Formula & Space group & Functional & Result \\
\hline
CrAsTe & Pca2$_{1}$, no. 29 & r²SCAN & occupation n_5s per Te atom 1.8; centre of gravity of the occupied Te 5s states with respect to the top of the valence band -11.24 eV; occupation n_5p per Te atom 4.2; centre of gravity of the occupied Te 5p states with respect to the top of the valence band -2.94 eV \\
NpInCs$_{2}$Br$_{6}$ & Pmmn, no. 59 & r2SCAN+U & occupation n_5p per Cs atom 6.0; centre of gravity of the occupied Cs 5p states with respect to the top of the valence band -8.59 eV; occupation n_5s per In atom 1.9; centre of gravity of the occupied In 5s states with respect to the top of the valence band -2.81 eV; occupation n_5p per In atom 0.8; occupation n_6d per Np atom 1.8 \\
Sc6Mg5Al & Cmmm & r²SCAN & occupation n_3d per Sc atom 2.0; band center ε_3d − E$_{F}$ of occupied Sc states -1.01 eV; occupation n_3p per Al atom 3.1; band center ε_3p − E$_{F}$ of occupied Al states -1.99 eV \\
Au-Al-Bi compound Au8Al2Bi & C2/m & r²SCAN & occupation n_5d per Au atom 9.7; band center ε_5d − E$_{F}$ of occupied Au states -4.96 eV; occupation n_3p per Al atom 2.4; band center ε_3p − E$_{F}$ of occupied Al states -4.78 eV; occupation n_6s per Bi atom 2.0; band center ε_6s − E$_{F}$ of occupied Bi states -11.13 eV \\
Ag2Cr2PS6 & C2/m & r²SCAN & occupation n_4d per Ag atom 9.8; centre of gravity of the occupied Ag 4d states with respect to the top of the valence band -4.18 eV; occupation n_3d per Cr atom 4.8; centre of gravity of the occupied Cr 3d states with respect to the top of the valence band -2.72 eV; occupation n_3p per P atom 2.7; occupation n_3p per S atom 4.6 \\
Au2SbAs & R-3m & r²SCAN & occupation n_4s per As atom 1.9; band center ε_4s − E$_{F}$ of occupied As states -10.97 eV; occupation n_4p per As atom 3.7; band center ε_4p − E$_{F}$ of occupied As states -3.55 eV \\
BiAu$_{2}$Ca$_{2}$ & P4/mbm, no. 127 & r2SCAN+rVV10 & occupation n_5d per Au atom 9.8; band center ε_5d − E$_{F}$ of occupied Au states -4.74 eV; occupation n_6s per Bi atom 1.9; band center ε_6s − E$_{F}$ of occupied Bi states -10.95 eV; occupation n_6p per Bi atom 4.0; band center ε_6p − E$_{F}$ of occupied Bi states -2.50 eV \\
V8Ga & Fmmm & r²SCAN & occupation n_3d per V atom 4.0; band center ε_3d − E$_{F}$ of occupied V states -1.56 eV; occupation n_4s per Ga atom 1.2; band center ε_4s − E$_{F}$ of occupied Ga states -7.31 eV; occupation n_4p per Ga atom 2.8; band center ε_4p − E$_{F}$ of occupied Ga states -2.98 eV \\
K2CuMnBr6 & I4/m & r2SCAN+U+rVV10 & occupation n_3p per K atom 6.0; centre of gravity of the occupied K 3p states with respect to the top of the valence band -12.94 eV; occupation n_3d per Cu atom 9.5; centre of gravity of the occupied Cu 3d states with respect to the top of the valence band -2.43 eV; occupation n_3d per Mn atom 5.2; centre of gravity of the occupied Mn 3d states with respect to the top of the valence band -3.87 eV \\
GaTlGeTe$_{3}$ & Cmcm, no. 63 & r2SCAN+rVV10 & occupation n_6s per Tl atom 1.9; band center ε_6s − E$_{F}$ of occupied Tl states -5.33 eV; occupation n_6p per Tl atom 1.1; occupation n_4s per Ga atom 1.2; band center ε_4s − E$_{F}$ of occupied Ga states -7.22 eV; occupation n_4p per Ga atom 1.9 \\
PuNpO$_{4}$ & R-3m, no. 166 & r2SCAN+U & occupation n_5f per Pu atom 4.8; centre of gravity of the occupied Pu 5f states with respect to the top of the valence band -1.88 eV; occupation n_2p per O atom 4.7; centre of gravity of the occupied O 2p states with respect to the top of the valence band -3.36 eV \\
InIrNiHf & F-43m, no. 216 & r²SCAN & occupation n_5d per Hf atom 3.1; band center ε_5d − E$_{F}$ of occupied Hf states -3.22 eV; occupation n_3d per Ni atom 8.8; band center ε_3d − E$_{F}$ of occupied Ni states -2.33 eV; occupation n_5d per Ir atom 8.0; band center ε_5d − E$_{F}$ of occupied Ir states -3.22 eV \\
MnAs$_{4}$ & C2/m, no. 12 & r²SCAN & occupation n_3d per Mn atom 5.5; band center ε_3d − E$_{F}$ of occupied Mn states -3.46 eV; occupation n_4s per As atom 1.7; band center ε_4s − E$_{F}$ of occupied As states -11.46 eV; occupation n_4p per As atom 3.4; band center ε_4p − E$_{F}$ of occupied As states -3.96 eV \\
Li$_{2}$NaCs$_{2}$I$_{5}$ & C2/m, no. 12 & r2SCAN+rVV10 & occupation n_5p per Cs atom 6.0; centre of gravity of the occupied Cs 5p states with respect to the top of the valence band -7.08 eV; occupation n_5p per I atom 5.7; centre of gravity of the occupied I 5p states with respect to the top of the valence band -0.91 eV \\
AlGaRh$_{4}$Mn$_{2}$ & P4/mmm, no. 123 & r²SCAN & occupation n_3d per Mn atom 5.5; band center ε_3d − E$_{F}$ of occupied Mn states -2.92 eV; occupation n_4d per Rh atom 8.5; band center ε_4d − E$_{F}$ of occupied Rh states -2.77 eV; occupation n_4s per Ga atom 1.2; band center ε_4s − E$_{F}$ of occupied Ga states -7.32 eV \\
C$_{8}$H$_{4}$N$_{4}$S$_{2}$ & P2$_{1}$/c, no. 14 & r2SCAN+rVV10 & occupation n_3p per S atom 3.8; centre of gravity of the occupied S 3p states with respect to the top of the valence band -3.93 eV \\
ZnLa$_{4}$Se$_{3}$ & I4/mmm, no. 139 & r2SCAN+rVV10 & occupation n_5d per La atom 2.3; band center ε_5d − E$_{F}$ of occupied La states -2.32 eV; occupation n_4f per La atom 0.1; band center ε_4f − E$_{F}$ of occupied La states -2.27 eV; occupation n_3d per Zn atom 9.9; band center ε_3d − E$_{F}$ of occupied Zn states -7.01 eV \\
Cu$_{4}$Zr$_{2}$ScSi$_{4}$ & Immm, no. 71 & r²SCAN & occupation n_3d per Sc atom 2.0; band center ε_3d − E$_{F}$ of occupied Sc states -2.27 eV; occupation n_4d per Zr atom 3.3; band center ε_4d − E$_{F}$ of occupied Zr states -3.02 eV; occupation n_3d per Cu atom 9.7; band center ε_3d − E$_{F}$ of occupied Cu states -4.22 eV \\
Al$_{2}$ZnPd$_{4}$La & R-3m, no. 166 & r²SCAN & occupation n_5d per La atom 2.0; band center ε_5d − E$_{F}$ of occupied La states -2.01 eV; occupation n_4f per La atom 0.2; band center ε_4f − E$_{F}$ of occupied La states -1.90 eV; occupation n_4d per Pd atom 9.4; band center ε_4d − E$_{F}$ of occupied Pd states -3.61 eV \\
Cu1 F1 O3 Sb1 & P-1 & r2SCAN+U & occupation n_3d per Cu atom 9.2; centre of gravity of the occupied Cu 3d states with respect to the top of the valence band -3.22 eV; occupation n_5s per Sb atom 0.7; centre of gravity of the occupied Sb 5s states with respect to the top of the valence band -8.67 eV; occupation n_5p per Sb atom 1.1; centre of gravity of the occupied Sb 5p states with respect to the top of the valence band -5.24 eV \\
LaMgCuIn & F-43m & r²SCAN & occupation n_5s per In atom 1.3; band center ε_5s − E$_{F}$ of occupied In states -5.64 eV; occupation n_5p per In atom 2.5; band center ε_5p − E$_{F}$ of occupied In states -1.96 eV \\
F1 O3 Sc1 Te1 & Pnna & r²SCAN & occupation n_2p per O atom 5.0; centre of gravity of the occupied O 2p states with respect to the top of the valence band -2.61 eV; occupation n_2p per F atom 5.6; centre of gravity of the occupied F 2p states with respect to the top of the valence band -4.22 eV \\
InGa3O6 & P-1 & r²SCAN & occupation n_5s per In atom 0.5; centre of gravity of the occupied In 5s states with respect to the top of the valence band -4.69 eV; occupation n_5p per In atom 0.7; centre of gravity of the occupied In 5p states with respect to the top of the valence band -2.94 eV; occupation n_4s per Ga atom 0.5; centre of gravity of the occupied Ga 4s states with respect to the top of the valence band -5.50 eV \\
V$_{3}$B$_{2}$ & P4/mbm, no. 127 & r²SCAN & occupation n_3d per V atom 3.9; band center ε_3d − E$_{F}$ of occupied V states -1.99 eV; occupation n_2p per B atom 2.7; band center ε_2p − E$_{F}$ of occupied B states -3.61 eV \\